DFT results

According to HSE06, a nanosheet of SbInSe2Te has a theoretical band gap of 0.63 eV.